Computed values

- Ba3In2P4 (Pnnm, No. 58): r²SCAN and r²SCAN+rVV10 maximum polar LO phonon wavenumber 317 cm^-1